BaZn₃Al₂ (#63) / r²SCAN / density 5.23 g/cm³ / energy above competing phases 23 meV/atom / cohesive energy 2.52 eV/atom / states at Fermi level 0.28 per eV per atom
Hg₄Zn₃BeSe₈ (#81) / r2SCAN+rVV10 / density 6.93 g/cm³ / energy above competing phases 23 meV/atom / cohesive energy 2.63 eV/atom